DFT results

baddeleyite-type HfO$_{2}$, complex formed by Sc replacing Hf and interstitial Cu (Sc$_\text{Hf}$–Cu$_\text{i}$), spin-polarized, total moment 0 μB at charge state +2 and 1 μB at charge state +1
functional: HISS
remark: the host also self-traps holes; such values missed their lab check
vertical hole photoionization energy of the defect in charge state +2: 2.42 eV

hexagonal La2O3 [P-3m1], Cr on La's site, net spin 1 μB at charge +4 and 0 μB at charge +3
functional: DD-r2SCAN
remark: an unsure charge correction; the host also self-traps holes; such values missed their lab check
vertical hole photoionization energy of the defect in charge state +4: 2.01 eV

α-GaN, complex formed by P replacing N and a vacancy on the N sublattice (P$_\text{N}$–V$_\text{N}$), spin-polarized, total moment 1 μB at charge state 0 and 0 μB at charge state -1
functional: r²SCAN
remark: such energies were too low in their lab check
vertical absorption energy for exciting an electron from the defect at charge -1 to the conduction band: 0.73 eV
vertical emission energy for recombination of a valence band hole with the defect in charge state -1: 1.63 eV

c-Si, complex formed by Au at a substitutional site and interstitial Cr (Au$_\text{Si}$–Cr$_\text{i}$), spin-polarized, total moment 3 μB at charge state 0 and 4 μB at charge state -1
functional: DD-r2SCAN
remark: such values missed their lab check
vertical absorption energy for exciting an electron from the defect at charge -1 to the conduction band: 0.23 eV
vertical emission energy for recombination of a valence band hole with the defect in charge state -1: 0.92 eV
vertical hole photoionization energy of the defect in charge state 0: 1.10 eV

monoclinic Ga$_{2}$O$_{3}$, P replacing O (P$_\text{O}$), O site type: 3 × Ga at mean 1.91 Å, spin polarization 0 μB at q = +1 and 1 μB at q = 0, metastable minimum used for q = +1
functional: DD-r2SCAN
remark: a lower electronic state was found; one charge is never the lowest (negative U); such values missed their lab check
vertical absorption energy for exciting an electron from the defect at charge 0 to the conduction band: 4.26 eV

rutile O$_{2}$Ti [P4$_{2}$/mnm, tetragonal], Os replacing Ti (Os$_\text{Ti}$), spin-polarized, total moment 2 μB at charge state 0 and 1 μB at charge state -1
functional: HISS
remark: depends on the cell's size; such values missed their lab check
vertical absorption energy for exciting an electron from the defect at charge -1 to the conduction band: 1.56 eV

monoclinic ZrO2 [P21/c], Sn on Zr's site, net spin 0 μB at charge 0 and 1 μB at charge -1
functional: HISS
remark: one charge is never the lowest (negative U); such values missed their lab check
vertical absorption energy for exciting an electron from the defect at charge -1 to the conduction band: 2.24 eV

bixbyite In$_{2}$O$_{3}$, Na replacing In (Na$_\text{In}$), In site in a shell of 6 O, mean radius 2.18 Å, charge states -1 and -2 with net moments of 1 μB and 0 μB respectively
functional: r²SCAN
remark: one charge is never the lowest (negative U); the host also self-traps holes; such energies were too low in their lab check
vertical hole photoionization energy of the defect in charge state -1: 0.90 eV

beta-N$_{4}$Si$_{3}$, complex formed by Ge replacing Si and interstitial H (Ge$_\text{Si}$–H$_\text{i}$), μ$_{tot}$(q = -2) = 1 μB, μ$_{tot}$(q = -3) = 0 μB, q = -3 in a metastable atomic configuration
functional: DD-r2SCAN
remark: it has rearranged away from the named sites; one charge is never the lowest (negative U); the pair isn't bound at some charges; such values missed their lab check
vertical absorption energy for exciting an electron from the defect at charge -3 to the conduction band: 1.64 eV
vertical emission energy for recombination of a valence band hole with the defect in charge state -3: 5.31 eV

rhombohedral AlLaO$_{3}$, Sb replacing Al (Sb$_\text{Al}$), spin-polarized, total moment 1 μB at charge state +1 and 0 μB at charge state 0
functional: r²SCAN
remark: one charge is never the lowest (negative U); such energies were too low in their lab check
vertical absorption energy for exciting an electron from the defect at charge 0 to the conduction band: 2.66 eV
vertical emission energy for recombination of a valence band hole with the defect in charge state 0: 1.73 eV

alpha-Al2O3 [R-3c], Bi on Al's site, net spin 0 μB at charge 0 and 1 μB at charge -1
functional: r²SCAN
remark: such energies were too low in their lab check
vertical absorption energy for exciting an electron from the defect at charge -1 to the conduction band: 2.37 eV
vertical emission energy for recombination of a valence band hole with the defect in charge state -1: 4.78 eV

rock-salt MgO, B replacing Mg (B$_\text{Mg}$), spin-polarized, total moment 1 μB at charge state 0 and 0 μB at charge state -1
functional: HSE06
remark: such energies were too low in their lab check
vertical absorption energy for exciting an electron from the defect at charge -1 to the conduction band: 3.19 eV
vertical emission energy for recombination of a valence band hole with the defect in charge state -1: 3.35 eV

BN [F-43m], Si on B's site, net spin 1 μB at charge 0 and 0 μB at charge -1
functional: DD-r2SCAN
remark: one charge is never the lowest (negative U); such values missed their lab check
vertical absorption energy for exciting an electron from the defect at charge -1 to the conduction band: 3.82 eV
vertical emission energy for recombination of a valence band hole with the defect in charge state -1: 2.86 eV

wurtzite AlN [P6$_{3}$mc, hexagonal], P replacing Al (P$_\text{Al}$), μ$_{tot}$(q = +1) = 1 μB, μ$_{tot}$(q = 0) = 0 μB, q = 0 in a metastable atomic configuration
functional: r²SCAN
remark: one charge is never the lowest (negative U); such energies were too low in their lab check
vertical absorption energy for exciting an electron from the defect at charge 0 to the conduction band: 3.93 eV
vertical emission energy for recombination of a valence band hole with the defect in charge state 0: 0.97 eV

tetragonal O$_{3}$SrTi, W replacing Ti (W$_\text{Ti}$), spin-polarized, total moment 0 μB at charge state +2 and 1 μB at charge state +1
functional: DD-r2SCAN
remark: depends on the cell's size; may include a distortion of the host itself; such values missed their lab check
vertical absorption energy for exciting an electron from the defect at charge +1 to the conduction band: 1.16 eV
vertical emission energy for recombination of a valence band hole with the defect in charge state +1: 2.60 eV

rutile GeO2 [P42/mnm], Cu on Ge's site, net spin 2 μB at charge -1 and 1 μB at charge -2
functional: r²SCAN
remark: such energies were too low in their lab check
vertical absorption energy for exciting an electron from the defect at charge -2 to the conduction band: 1.12 eV
vertical emission energy for recombination of a valence band hole with the defect in charge state -2: 1.38 eV

C [Fd$\bar{3}$m, cubic], complex formed by Ge at a substitutional site and Mg at a substitutional site (Ge$_\text{C}$–Mg$_\text{C}$), spin-polarized, total moment 1 μB at charge state -1 and 0 μB at charge state -2
functional: HSE06
remark: it has rearranged away from the named sites; the pair isn't bound at some charges; such energies were too low in their lab check
vertical absorption energy for exciting an electron from the defect at charge -2 to the conduction band: 0.78 eV
vertical emission energy for recombination of a valence band hole with the defect in charge state -2: 4.52 eV

wurtzite BeO [P63mc], B on Be's site, net spin 1 μB at charge -2 and 0 μB at charge -3, in a metastable form at charge -2
functional: HSE06
remark: one charge is never the lowest (negative U); such energies were too low in their lab check
vertical absorption energy for exciting an electron from the defect at charge -3 to the conduction band: 4.11 eV
vertical emission energy for recombination of a valence band hole with the defect in charge state -3: 5.45 eV

HfZrO4 [Pc], vacancy of O next to a vacancy of O, on the O site with 2 Hf + 2 Zr neighbours at a mean 2.19 Å and the O site with 2 Hf + 2 Zr neighbours at a mean 2.19 Å, net spin 1 μB at charge -1 and 0 μB at charge -2, in a metastable form at charge -2
functional: r²SCAN
remark: one charge is never the lowest (negative U); such energies were too low in their lab check
vertical absorption energy for exciting an electron from the defect at charge -2 to the conduction band: 0.75 eV

B4 OZn, complex formed by Na replacing Zn and a vacancy on the O sublattice (Na$_\text{Zn}$–V$_\text{O}$), spin-polarized, total moment 1 μB at charge state 0 and 0 μB at charge state -1
functional: r²SCAN
remark: one charge is never the lowest (negative U); such energies were too low in their lab check
vertical absorption energy for exciting an electron from the defect at charge -1 to the conduction band: 1.10 eV
vertical emission energy for recombination of a valence band hole with the defect in charge state -1: 0.16 eV

Ge-I, complex formed by In at a substitutional site and In at a substitutional site (In$_\text{Ge}$–In$_\text{Ge}$), spin-polarized, total moment 1 μB at charge state -1 and 0 μB at charge state -2
functional: HSE06
remark: the pair isn't bound at some charges; such energies were too low in their lab check
vertical absorption energy for exciting an electron from the defect at charge -2 to the conduction band: 0.33 eV
vertical emission energy for recombination of a valence band hole with the defect in charge state -2: 0.46 eV
vertical hole photoionization energy of the defect in charge state -1: 0.76 eV

cubic O$_{3}$Y$_{2}$, Hf replacing Y (Hf$_\text{Y}$), Y site type: 6 × O at mean 2.28 Å, spin polarization 1 μB at q = 0 and 0 μB at q = -1, metastable minimum used for q = 0
functional: DD-r2SCAN
remark: a lower electronic state was found; such values missed their lab check
vertical absorption energy for exciting an electron from the defect at charge -1 to the conduction band: 1.95 eV